Computed values

Task: estimate the r2SCAN result for Mg2Pt9Zn (P4/mmm, No. 123).
Answer: electric field gradient Vzz at Mg 0.00 ×10²¹ V/m² and electric field gradient Vzz at Zn -0.02 ×10²¹ V/m²